1. the transition state in the aqueous cleavage of the Ti-O bond of Ti(OH)3-OTi(OH)3 (a cluster model of TiO2) by acid hydrolysis with H3O⁺, no further explicit waters, etchant at 1 mol/L, hydrolysis; at this point: Ti-O breaks and H transfer: ωB97M-V/SMD//B3LYP-D4 Ti-O Wiberg bond order (bond to the leaving group) 0.05, intrinsic atomic orbital charge on the central Ti 1.55 e, intrinsic atomic orbital charge on the leaving O -0.72 e